Calculated properties

Q: What does r²SCAN+rVV10 give for an α-In2Se3-type monolayer of GaInSSe2 with Se-Ga-S-In-Se stacking from the bottom (the polar form is the one with its fourfold metal below, uniform polarization reversal at fixed lattice, starting with the fourfold metal below and sixfold above, s is the path length over all atoms) (remark: not checked against measurements)?
A: The electric potential of the vacuum above relative to the vacuum below at s = 4.24 Å is 1.23 V.